DFT results

Q: What does r²SCAN give for an extra O atom in amorphous Ta50Si20N30 (in one cell, at the highest saddle of the easiest endless path, with nearby atoms Si 1.75, Ta 2.05, Ta 2.19, Ta 2.21 Å away, without zero-point energy) (remark: not checked against measurements; for H in metallic glasses such barriers are mostly above the measured ones; a learned potential made the glass)?
A: The activation energy of permeation (per atom, from triplet O2 gas) is -1.13 eV and the activation energy of diffusion is 2.51 eV.

Task: estimate the PBEsol on rescaled r2SCAN geometries result for an extra Cl atom in amorphous Ta2N (in one cell, at the highest saddle of the easiest endless path, with nearby atoms Ta 2.33, Ta 2.45, Ta 2.54, N 2.55, N 2.59, Ta 2.77, Ta 2.79 Å away, without zero-point energy) (remark: not checked against measurements; a saddle's energy may be too low, if the glass itself settled; an unconverged hop may be higher; for H in metallic glasses such barriers are mostly above the measured ones; a learned potential made the glass).
Answer: activation energy of permeation (per atom, from Cl2 gas) 2.00 eV

Q: What does r²SCAN give for an additional H atom in a-W2N (in one cell, at the highest saddle of the easiest endless path, with nearby atoms W 1.88, W 1.91, W 2.01, W 2.36 Å away, without zero-point energy) (remark: not checked against measurements; for H in metallic glasses such barriers are mostly above the measured ones; a learned potential made the glass)?
A: The activation energy of permeation (per atom, from H2 gas) is 0.63 eV.

Task: estimate the r²SCAN result for an additional N atom in a-Ti42Si8N50 (in one cell, at the highest saddle of the easiest endless path, with nearby atoms Ti 1.89, Ti 1.99, Si 2.21 Å away, without zero-point energy) (remark: not checked against measurements; exchange with the host's own atoms wasn't searched, and may be easier; for H in metallic glasses such barriers are mostly above the measured ones; a learned potential made the glass).
Answer: activation energy of permeation (per atom, from N2 gas) 1.32 eV

Q: What does r²SCAN give for an extra H atom in amorphous Ti35Si22N43 (mean over cells, without zero-point energy) (remark: not checked against measurements; for H in metallic glasses such barriers are mostly above the measured ones; a learned potential made the glass)?
A: The activation energy of permeation (per atom, from H2 gas) is 1.07 eV and the activation energy of diffusion is 1.45 eV.

Q: What does RPBE on rescaled r2SCAN geometries give for an extra N atom in amorphous W2N (in one cell, at the highest saddle of the easiest endless path, with nearby atoms W 1.91, W 1.92, W 2.00 Å away, without zero-point energy) (remark: not checked against measurements; the glass itself settled at a saddle, which makes this unsure; exchange with the host's own atoms wasn't searched, and may be easier; for H in metallic glasses such barriers are mostly above the measured ones; a learned potential made the glass)?
A: The activation energy of permeation (per atom, from N2 gas) is 2.21 eV.

Task: estimate the PBEsol on rescaled r2SCAN geometries result for an additional N atom in a-Ti37Al27C36 (averaged over supercells, no ZPE correction) (remark: not checked against measurements; for H in metallic glasses such barriers are mostly above the measured ones; a learned potential made the glass).
Answer: activation energy of permeation (per atom, from N2 gas) -0.57 eV

Q: What does r²SCAN give for an additional C atom in a-Ta2N (in one cell, at the highest saddle of the easiest endless path, with nearby atoms Ta 1.99, Ta 2.12, Ta 2.21, Ta 2.30, Ta 2.31 Å away, without zero-point energy) (remark: not checked against measurements; for H in metallic glasses such barriers are mostly above the measured ones; a learned potential made the glass)?
A: The activation energy of permeation (per atom, from diamond) is 1.23 eV and the activation energy of diffusion is 2.32 eV.

Q: What does PBEsol on rescaled r2SCAN geometries give for an additional O atom in a-Ru50Ta50 (in one cell, at the highest saddle of the easiest endless path, with nearby atoms Ta 2.00, Ta 2.04, Ru 2.10 Å away, without zero-point energy) (remark: not checked against measurements; for H in metallic glasses such barriers are mostly above the measured ones; a learned potential made the glass)?
A: The activation energy of permeation (per atom, from triplet O2 gas) is -1.65 eV and the activation energy of diffusion is 1.74 eV.

Task: estimate the PBEsol on rescaled r2SCAN geometries result for an additional Cl atom in a-Ru50Ta50 (in one cell, at the highest saddle of the easiest endless path, with nearby atoms Ru 2.32, Ta 2.39, Ru 2.49, Ru 2.50, Ta 2.60, Ta 2.61 Å away, without zero-point energy) (remark: not checked against measurements; for H in metallic glasses such barriers are mostly above the measured ones; a learned potential made the glass).
Answer: activation energy of permeation (per atom, from Cl2 gas) 2.74 eV and activation energy of diffusion 2.20 eV

Q: What does PBEsol on rescaled r2SCAN geometries give for an additional H atom in a-WSi2 (in one cell, at the highest saddle of the easiest endless path, with nearby atoms W 1.82, W 1.85, Si 2.01, Si 2.05 Å away, without zero-point energy) (remark: not checked against measurements; a cell of the glass isn't fully settled; for H in metallic glasses such barriers are mostly above the measured ones; a learned potential made the glass)?
A: The activation energy of permeation (per atom, from H2 gas) is 0.82 eV and the activation energy of diffusion is 0.91 eV.

Task: estimate the RPBE on rescaled r2SCAN geometries result for an additional O atom in a-W2N (averaged over supercells, no ZPE correction) (remark: not checked against measurements; a cell of the glass isn't fully settled; one hop may have a higher saddle; for H in metallic glasses such barriers are mostly above the measured ones; a learned potential made the glass).
Answer: activation energy of permeation (per atom, from triplet O2 gas) -0.03 eV and activation energy of diffusion 2.39 eV

Task: estimate the PBEsol on rescaled r2SCAN geometries result for an additional O atom in a-Ru72B28 (averaged over supercells, no ZPE correction) (remark: not checked against measurements; leaves out a cell with no converged saddle; for H in metallic glasses such barriers are mostly above the measured ones; a learned potential made the glass).
Answer: activation energy of permeation (per atom, from triplet O2 gas) 1.02 eV and activation energy of diffusion 1.55 eV

Q: What does RPBE on rescaled r2SCAN geometries give for an extra H atom in amorphous TiN (mean over cells, without zero-point energy) (remark: not checked against measurements; for H in metallic glasses such barriers are mostly above the measured ones; a learned potential made the glass)?
A: The activation energy of permeation (per atom, from H2 gas) is 1.40 eV and the activation energy of diffusion is 1.87 eV.

Q: What does r²SCAN give for an additional O atom in a-Ti37Al27C36 (in one cell, at the highest saddle of the easiest endless path, with nearby atoms Al 1.80, Al 1.87, Ti 1.96, Ti 2.46 Å away, without zero-point energy) (remark: not checked against measurements; for H in metallic glasses such barriers are mostly above the measured ones; a learned potential made the glass)?
A: The activation energy of permeation (per atom, from triplet O2 gas) is -3.36 eV.

Task: estimate the r²SCAN result for an additional H atom in a-Ru50Ta50 (saddle point that sets the percolation threshold energy in one cell, nearby Ta at 1.79, 1.81 and 1.82 Å, not ZPE-corrected) (remark: this method missed its lab check on diffusion barriers; for H in metallic glasses such barriers are mostly above the measured ones; a learned potential made the glass).
Answer: activation energy of permeation (per atom, from H2 gas) 0.20 eV and activation energy of diffusion 0.43 eV

Task: estimate the RPBE on rescaled r2SCAN geometries result for an additional O atom in a-Ta36Si14N50 (in one cell, at the highest saddle of the easiest endless path, with nearby atoms Si 1.67, Ta 2.02, Ta 2.08 Å away, without zero-point energy) (remark: not checked against measurements; one hop may have a higher saddle; the chain of hops may not join up in DFT; for H in metallic glasses such barriers are mostly above the measured ones; a learned potential made the glass).
Answer: activation energy of permeation (per atom, from triplet O2 gas) -1.20 eV and activation energy of diffusion 2.13 eV

Task: estimate the RPBE on rescaled r2SCAN geometries result for an additional N atom in a-Ru50Ta50 (in one cell, at the highest saddle of the easiest endless path, with nearby atoms Ta 1.97, Ta 2.00, Ta 2.04, Ru 2.19 Å away, without zero-point energy) (remark: not checked against measurements; for H in metallic glasses such barriers are mostly above the measured ones; a learned potential made the glass).
Answer: activation energy of permeation (per atom, from N2 gas) 0.05 eV and activation energy of diffusion 1.47 eV

Q: What does PBEsol on rescaled r2SCAN geometries give for an additional N atom in a-TiSi (in one cell, at the highest saddle of the easiest endless path, with nearby atoms Si 1.81, Si 1.89, Ti 2.03, Ti 2.07, Ti 2.24 Å away, without zero-point energy) (remark: not checked against measurements; for H in metallic glasses such barriers are mostly above the measured ones; a learned potential made the glass)?
A: The activation energy of permeation (per atom, from N2 gas) is -0.02 eV and the activation energy of diffusion is 2.62 eV.

Task: estimate the r²SCAN result for an extra O atom in amorphous Ta75Si25 (mean over cells, without zero-point energy) (remark: not checked against measurements; for H in metallic glasses such barriers are mostly above the measured ones; a learned potential made the glass).
Answer: activation energy of permeation (per atom, from triplet O2 gas) -2.03 eV

Task: estimate the PBEsol on rescaled r2SCAN geometries result for an additional O atom in a-Ru70Ta30 (averaged over supercells, no ZPE correction) (remark: not checked against measurements; for H in metallic glasses such barriers are mostly above the measured ones; a learned potential made the glass).
Answer: activation energy of permeation (per atom, from triplet O2 gas) -0.80 eV

Task: estimate the r²SCAN result for an additional O atom in a-Ir45Ta55 (in one cell, at the highest saddle of the easiest endless path, with nearby atoms Ta 1.98, Ir 2.00, Ta 2.07, Ta 2.41 Å away, without zero-point energy) (remark: not checked against measurements; for H in metallic glasses such barriers are mostly above the measured ones; a learned potential made the glass).
Answer: activation energy of permeation (per atom, from triplet O2 gas) -1.58 eV and activation energy of diffusion 1.88 eV

Task: estimate the r²SCAN result for an additional F atom in a-WN (in one cell, at the highest saddle of the easiest endless path, with nearby atoms W 2.05, N 2.26, N 2.30, W 2.40, W 2.45 Å away, without zero-point energy) (remark: not checked against measurements; for H in metallic glasses such barriers are mostly above the measured ones; a learned potential made the glass).
Answer: activation energy of permeation (per atom, from F2 gas) 0.23 eV and activation energy of diffusion 2.99 eV

Q: What does r²SCAN give for an additional H atom in a-Ti42Si8N50 (saddle point that sets the percolation threshold energy in one cell, nearby Ti at 1.84, 2.00 and 2.14 Å, not ZPE-corrected) (remark: not checked against measurements; for H in metallic glasses such barriers are mostly above the measured ones; a learned potential made the glass)?
A: The activation energy of permeation (per atom, from H2 gas) is 1.21 eV and the activation energy of diffusion is 1.99 eV.